## clean Ru(0001), Mo atom (in Cl3Mo; bonded to 3 Cl, and to 3 Ru of the surface) of the adsorbed product of the step MoCl4* → MoCl3* + Cl* (earlier: MoCl5 dissociates at its bond to Cl), coverage 0.99 × 10¹⁴ cm⁻²
r2SCAN+rVV10 results
remark: the product may have lower forms
smallest bond length d(Mo–Cl): 2.36 angstrom
longest Mo–Cl bond length: 2.58 angstrom
shortest Mo–Ru_surf bond distance: 2.18 angstrom
longest Mo–Ru bond length to the surface: 2.86 angstrom
Δz above the uppermost heavy atom of the adsorbate-free surface: 1.9 angstrom

## clean Co(0001), Mo atom (bonded to 5 Cl, and to 4 Co of the surface) of intact adsorbed MoCl5, coverage 1.19 × 10¹⁴ cm⁻²
r2SCAN+rVV10 results
remark: at best metastable, as a reacted form is lower
smallest bond length d(Mo–Cl): 2.33 angstrom
longest Mo–Cl bond length: 2.57 angstrom
shortest Mo–Co_surf bond distance: 2.57 angstrom
longest Mo–Co bond length to the surface: 3.06 angstrom
Δz above the uppermost heavy atom of the adsorbate-free surface: 2.2 angstrom

## clean Mo(110), Mo atom (in Cl3Mo; bonded to 3 Cl, and to 3 Mo of the surface) of the adsorbed product of the step MoCl4* → MoCl3* + Cl* (earlier: MoCl5 dissociates at its bond to Cl), coverage 0.89 × 10¹⁴ cm⁻²
r2SCAN+rVV10 results
remark: the product may have lower forms
smallest bond length d(Mo–Cl): 2.46 angstrom
longest Mo–Cl bond length: 2.58 angstrom
shortest bond length Mo-Mo (to the surface): 2.40 Å
longest bond length Mo-Mo (to the surface): 2.72 Å
Δz above the uppermost heavy atom of the adsorbate-free surface: 1.9 angstrom

## clean Ir(111), Mo atom (bonded to 5 Cl, and to 3 Ir of the surface) of intact adsorbed MoCl5, coverage 0.98 × 10¹⁴ cm⁻²
r2SCAN+rVV10 results
remark: may be in another magnetic state
smallest bond length d(Mo–Cl): 2.32 angstrom
longest Mo–Cl bond length: 2.57 angstrom
shortest Mo–Ir_surf bond distance: 2.50 angstrom
longest Mo–Ir bond length to the surface: 2.83 angstrom
Δz above the uppermost heavy atom of the adsorbate-free surface: 2.2 angstrom